DFT-r2SCAN predicts that W on Sc's site in cubic Sc2O3 (Ia-3) (on the 8a site with 6 O neighbours at a mean 2.12 Å) (remark: the spin is unsure) has a local magnetic moment on the W atom in charge state +1, within its PAW sphere of 1.63 μ_B, a local magnetic moment on the W atom in charge state 0, within its PAW sphere of 2.41 μ_B and a local magnetic moment on the W atom in charge state -1, within its PAW sphere of 1.86 μ_B.
DFT-r2SCAN predicts that W on the Al site in Al3N4Y (Cm) (ordered alloy, Wyckoff position 2a, coordinated by 4 N at an average distance of 1.96 Å) (remark: the spin is unsure) has a local magnetic moment on the W atom in charge state -1, within its PAW sphere of 1.21 μ_B.